Computed values

Q: What does DFT-PBE give for IrAg [P-6m2]?
A: The enthalpy of formation is 0.39 eV/atom.